Simulation summary

At the DFT-HSE06 level, a (101̄0)-oriented surface of Au2 Ga1 Mg1 [P6₃/mmc] (7.6 Å thick) shows a calculated band gap of 0.0 eV.

At the DFT (LDA) level, a Hg_In center (site 3 of 4) in In4 O12 Sn3 [P1] (substituted fraction x = 1/8) (remark: doubtful: it includes the strain energy of another functional's geometry) shows a substitution energy of 4.4 eV.

At the r2SCAN+D3(BJ) level, the (100) surface of YNbSi [P4/nmm] (7.9 Å film) shows a work function of 3.7 eV.

According to DFT-PBEsol, a (100)-oriented surface of Ca1 In7 Pd2 [I4/mmm] (9.2 Å thick) (remark: doubtful) has a density of states within about 0.2 eV of the Fermi level of 0.618 states/eV per atom.

According to DFT-r2SCAN, Ag4 Al2 Co1 Mn1 S8 [C2] has a formation energy of -0.7 eV per atom.

According to DFT-HSE06, Mo2 O6 V1 [P4₂/mnm] (remark: doubtful: it includes the strain energy of another functional's geometry) has a formation energy of -2.1 eV per atom.

According to MACE-MPA-0 (machine-learned potential), Co4 Mo1 Rh1 Ru1 Ta1 [Amm2] has a formation energy of -0.2 eV per atom.

At the DFT-HSE06 level, a (101̄0)-oriented surface of Na1 P1 Rb2 [P6₃/mmc] (4.6 Å thick) shows an ionization energy of 1.8 eV.

According to MS1, a (110)-oriented surface of Cr5 Mo4 [I4/mmm] (18.9 Å thick) has a density of states within about 0.2 eV of the Fermi level of 0.764 states/eV per atom.

At the DFT-PBEsol level, Ba substituting for Y in orthorhombic LaYO3 [Pnma] (12.5% Ba) shows a net spin moment of the cell of 1 μB and a largest spin moment on one atom of 0.167 μB.

According to DFT-HSE06, the (100) surface of CoGe2 [C2/m] (14.4 Å film) has a calculated band gap of 0.0 eV. Measurements on bulk CoGe2 (phase not stated) find a band gap of 0 eV (metallic, no gap).

At the PBEsol+DMFT level, Fe1 Mg4 Pd4 Pt5 [Cc] (long dopant–dopant distance) shows a largest lasting moment of a d shell in the paramagnet of 2.768 μB and a largest instantaneous moment of a d shell of 2.896 μB.

According to DFT-HSE06, a (101̄0)-oriented surface of Al3 Co1 La3 Si2 [P6̄2m] (18.4 Å thick) has a density of states within about 0.2 eV of the Fermi level of 0.357 states/eV per atom.

At the vdW-DF3-opt1 level, Zr2B [R3m] shows a density of states within about 0.2 eV of the Fermi level of 0.821 states/eV per atom.

According to DFT (LDA), a (100)-oriented surface of In8 Sr1 [I4/mmm] (14.7 Å thick) has a work function of 3.9 eV.

At the MACE-MPA-0 (machine-learned potential) level, Li3AlGa2O6 [Cm] shows a transverse speed of sound in a polycrystal of 3.390 km/s and an elastic Debye temperature of 506.5 K.

According to SG4, a Ga_Si center (site 3 of 5) in Ge1 Si5 Sn6 [Pm] (substituted fraction x = 1/10) has a density of states within about 0.4 eV of the Fermi level of 0.166 states/eV per atom.

At the DFT-r2SCAN level, a (101̄1)-oriented surface of Ba1 Ca2 Mg2 Sn2 [R3̄m] (13.0 Å thick) shows a density of states within about 0.2 eV of the Fermi level of 0.485 states/eV per atom.

According to DFT-r2SCAN, Al3 In3 N4 P2 [P1] has a lattice constant a of 3.506 Å, a lattice constant b of 5.855 Å and a lattice constant c of 9.420 Å.

At the DFT-HSE06 level, a neutral V_Si center in Ir1 Si1 Ta1 [Pnma] (calculated in a cell of 24 atoms) shows a density of states within about 0.4 eV of the Fermi level of 0.351 states/eV per atom.

At the DFT (LDA) level, a neutral Mo-on-Te antisite (site 1 of 3) in Mo4SSe4Te3 [Cm] (24-atom cell) (remark: doubtful: the moment doesn't fit the electron count, so bands are partly filled on this k-mesh) shows a net spin moment of the cell of 1.768 μB and a largest spin moment on one atom of 0.979 μB.

According to DFT (LDA), a neutral Mo-on-W antisite (site 2 of 3) in W3MoS5Te3 [P3m1] (36-atom cell, from the pure elements) (remark: doubtful: it includes the strain energy of another functional's geometry) has a formation energy of -0.3 eV.

According to sX-LDA, a neutral Cᵢ center in Al3 Ca2 Pt1 [R3̄m] (calculated in a cell of 24 atoms) has a density of states within about 0.4 eV of the Fermi level of 0.391 states/eV per atom.

According to r2SCAN+SOC, a (101̄0)-oriented surface of Ag1 Cr1 Te2 [R3̄m] (3.4 Å thick) has a magnetic moment of 0.8 μB per atom.